Calculated properties

ordered Sc0.25Ga0.75N [Cm] by hybrid DFT (HSE06) => net magnetic moment 0.0 μB/atom
intermetallic TaAl [Cmmm] by DFT (r2SCAN) => net magnetic moment 0.0 μB/atom
calcium rhodium vanadium oxide (Ca12RhV7O32) [P1] by DFT (r2SCAN) => net magnetic moment 0.0 μB/atom
KFeCl4 [Pnna] by r²SCAN+U+rVV10 => net magnetic moment 0.0 μB/atom
molybdenum chromium boride (MoCrB2) [I41md] by DFT (r2SCAN) => net magnetic moment 0.0 μB/atom
Ga8Ag16B8OS31 [P1] by r²SCANh => net magnetic moment 0.0 μB/atom
zirconium niobium nitride (ZrNb3N4) [P-6m2] by DFT (r2SCAN) => net magnetic moment 0.0 μB/atom
zinc molybdenum nitride (ZnMoN2) [P63mc] by r²SCAN+rVV10 => net magnetic moment 0.0 μB/atom
barium chromium rhenium oxide (BaCrReO6) [P312] by DFT (r2SCAN) => net magnetic moment 0.0 μB/atom
calcium yttrium telluride (CaY6Te8) [Fm-3m] by r²SCAN+rVV10 => net magnetic moment 0.0 μB/atom
gallium selenide (Ga3Se4) [R-3m] by r²SCAN+rVV10 => net magnetic moment 0.0 μB/atom
cesium strontium tantalum iodide (Cs15SrTa8I48) [C2] by r²SCAN+rVV10 (remark: the magnetic order is undecided) => net magnetic moment 0.1 μB/atom
potassium titanium oxide (K2TiO3) [Cmcm] by hybrid DFT (HSE06) => net magnetic moment 0.0 μB/atom
calcium vanadium oxide (CaV3O8) [C2/m] by r²SCAN+U (remark: the magnetic order is undecided) => net magnetic moment 0.1 μB/atom
nickeline (NiAs) [P63/mmc] by r²SCAN-L => net magnetic moment 0.0 μB/atom
sodium nickel oxide (NaNi3O6) [C2/m] by DFT (r2SCAN) (remark: the magnetic order is undecided) => net magnetic moment 0.0 μB/atom
yttrium copper oxide (YCu2O4) [C2/c] by DFT (r2SCAN) => net magnetic moment 0.0 μB/atom
TaTi3AlCa5Si5O25 [P-1] by hybrid DFT (HSE06) => net magnetic moment 0.0 μB/atom
zinc beryllium telluride (ZnBe3Te4) [I-42m] by r²SCAN+rVV10 => net magnetic moment 0.0 μB/atom
K3AsSe4 [Pnma] by DFT (r2SCAN) => net magnetic moment 0.0 μB/atom
tantalum molybdenum carbide (Ta2Mo2C3) [C2/m] by DFT (r2SCAN) => net magnetic moment 0.0 μB/atom
intermetallic LaNiAg [Pnma] by DFT (r2SCAN) => net magnetic moment 0.0 μB/atom
TeSe4 [Cc] by r²SCAN+rVV10 => net magnetic moment 0.0 μB/atom
Na2GeO3 [Cmc21] by hybrid DFT (HSE06) => net magnetic moment 0.0 μB/atom